Calculated properties

Cu2ZnSi2 (C2/m) by DFT (LDA) -> electronic density of states near the Fermi level (within about 0.2 eV) 0.292 states/eV per atom
Rh7Sn3 (C2/m) by optB86b-vdW -> electronic density of states near the Fermi level (within about 0.2 eV) 0.666 states/eV per atom
Ir-Ag-Cu-Ga compound IrAgCu<sub>2</sub>Ga<sub>4</sub> (P3m1, no. 156) by SCAN -> electronic density of states near the Fermi level (within about 0.2 eV) 0.215 states/eV per atom
cesium indium mercury selenide (CsInHgSe<sub>2</sub>) (Cmme, no. 67) by DFT-r2SCAN -> electronic density of states near the Fermi level (within about 0.2 eV) 0.048 states/eV per atom
Zn-Al-Ga compound Zn<sub>3</sub>Al<sub>4</sub>Ga (R-3m, no. 166), +3.6% shear strain between [1-100] and [11-20] by DFT-HSE06 -> electronic density of states near the Fermi level (within about 0.2 eV) 0.273 states/eV per atom
Sr<sub>2</sub>Ti<sub>2</sub>P<sub>2</sub>OF<sub>2</sub> (I4/mmm, no. 139) by AM05 -> electronic density of states near the Fermi level (within about 0.2 eV) 0.421 states/eV per atom
strontium magnesium palladium antimonide (Sr<sub>2</sub>MgPd<sub>4</sub>Sb<sub>3</sub>) (P-4m2, no. 115), +3.6% biaxial strain in the (100) plane, other dimensions held by v2-sregTM -> electronic density of states near the Fermi level (within about 0.2 eV) 0.454 states/eV per atom
La4AsPTe2 (Pmm2), -3% biaxial strain in the (001) plane by optB86b-vdW -> electronic density of states near the Fermi level (within about 0.2 eV) 0.351 states/eV per atom
strontium iron molybdenum oxide (Sr₂FeMoO₆) (P4/mmm) by PBEsol+SOC -> electronic density of states near the Fermi level (within about 0.2 eV) 0.288 states/eV per atom, largest on-site spin moment 3.407 μB, largest single-atom μ<sub>orb</sub> (magnitude) 0.061 μB
rhodium gallium phosphide (Rh<sub>5</sub>GaP) (P4/mmm, no. 123) by AM05 -> electronic density of states near the Fermi level (within about 0.2 eV) 0.780 states/eV per atom
ordered CdS<sub>0.75</sub>Se<sub>0.25</sub> (Pmm2, no. 25) by rev-vdW-DF2 -> electronic density of states near the Fermi level (within about 0.2 eV) 0.042 states/eV per atom
hafnium tungsten selenide (HfWSe<sub>4</sub>) (P2/m, no. 10) by r2SCAN+rVV10 -> electronic density of states near the Fermi level (within about 0.2 eV) 0.505 states/eV per atom
SrMoS3 (Pm-3m) by WC -> electronic density of states near the Fermi level (within about 0.2 eV) 0.510 states/eV per atom
hafnium tantalum tin telluride (HfTaSnTe<sub>6</sub>) (P3m1, no. 156), +3% uniaxial strain along [11-20], other dimensions held by r2SCAN+D3(BJ) -> electronic density of states near the Fermi level (within about 0.2 eV) 0.419 states/eV per atom, E(ε) − E(0) 6.452 meV/atom, uniaxial stress (tension positive) 2.210 GPa
zirconium niobium boride (Zr<sub>2</sub>Nb<sub>2</sub>B<sub>3</sub>) (C2/m, no. 12) by DFT-r2SCAN -> electronic density of states near the Fermi level (within about 0.2 eV) 0.460 states/eV per atom
Zr<sub>3</sub>GeP (Cmcm, no. 63) by DFT-HSE06 -> electronic density of states near the Fermi level (within about 0.2 eV) 0.465 states/eV per atom, modulus of rigidity (Hill average) 59.96 GPa, modulus of elasticity (Hill average) 155.8 GPa, Poisson's ratio (Voigt–Reuss–Hill average) 0.299, longitudinal sound velocity v<sub>l</sub> (polycrystalline) 5.754 km s⁻¹, speed of sound (shear waves, polycrystal) 3.082 km s⁻¹